First-principles data

Formula  Space group  Case  Theory  Photon energy at α = 1 × 10⁴ cm⁻¹ [eV]
ordered Hg$_{0.75}$Zn$_{0.25}$S  No. 215  gap: own, wavelength: 589, thickness: 500  r2SCAN+rVV10 with independent particles and r2SCAN+rVV10's gap, where absorption reaches 1 per μm  0.47